When the cubic PtAl(100)/tetragonal ZrO2(100) interface, lattice match 2 is calculated with r2SCAN+rVV10 (remark: this method failed a lab check: work of separation), the work of separation (WoS) is 1.70 J/m^2.
We ran r2SCAN+rVV10 on the rhombohedral CaCN2(11-20)/tetragonal SnO2(100) interface and found that its work of separation (WoS) is 0.775 J/m^2, its minimum interfacial distance is 2.18 Å and its interfacial dipole is -1.84 eV.
When Pbcm CaNb2O4(011) on P3221 SiO2(01-11) is calculated with r2SCAN+rVV10, the work of separation (WoS) is 2.03 J/m^2, the minimum interfacial distance is 1.58 Å and the interfacial dipole is -0.0286 eV.
We ran r2SCAN+rVV10 on the hexagonal ZrB2(0001)/tetragonal Nb4O5(100) interface and found that its work of separation (WoS) is 4.49 J/m^2, its minimum interfacial distance is 2.16 Å and its work function of the film minus that of the substrate is 1.86 eV.
We ran r2SCAN+rVV10 on the tetragonal ZnGeP2(110)/cubic CeO2(110) interface and found that its work of separation (WoS) is 1.40 J/m^2, its minimum interfacial distance is 1.82 Å and its interfacial dipole is 2.19 eV.
When the α-Al(100)/cubic MgS(100) interface is calculated with r2SCAN+rVV10 (remark: this method failed a lab check: work of separation), the work of separation (WoS) is 0.412 J/m^2.
We ran r2SCAN+rVV10 on the face-centered cubic Ag(100)/tetragonal AgIn5Se8(001) interface (remark: this method failed a lab check: work of separation) and found that its work of separation (WoS) is 0.816 J/m^2.
We ran r2SCAN+rVV10 on Cu(111) on ZrO2(001) (baddeleyite structure) (remark: this method failed a lab check: a work of adhesion's change between two substrates) and found that its interfacial cleavage energy is 1.05 J/m^2, its metal–substrate work of adhesion Wa (not exceeding 2σ_metal) is 1.05 J/m^2 and its Young–Dupré contact angle is 116 degrees. Experiment gives Cu on ZrO2 a work of adhesion of 0.65 J/m² (liquid metal).
When the bcc Na(110)/perovskite GdGaO3(100) interface is calculated with r2SCAN+rVV10 (remark: this method failed a lab check: work of separation), the work of separation (WoS) is 0.955 J/m^2.
We ran r2SCAN+rVV10 on the monoclinic Ni3Sn4(001)/MoSi2-type TaNi2(001) interface and found that its work of separation (WoS) is 3.17 J/m^2, its minimum interfacial distance is 2.17 Å and its work function of the film minus that of the substrate is -0.776 eV.
We ran r2SCAN+rVV10 on the hexagonal VP(10-10)/zinc-blende ZnTe(100) interface (remark: this method failed a lab check: work of separation) and found that its work of separation (WoS) is 1.10 J/m^2.
We ran r2SCAN+rVV10 on the hexagonal Nb4AlC3(0001)/monoclinic Bi2Se3O10(110) interface, lattice match 2 (remark: this method failed a lab check: work of separation) and found that its work of separation (WoS) is 4.61 J/m^2.